formula & space group & system & method & remark & M_tot per cell [μB] & maximum local spin moment [μB] \\
\hline
trigonal GaP & #156 & magnesium dopant on a gallium site, site fraction 1/18 & DFT-LDA & doubtful & 0.000 & 0.000 \\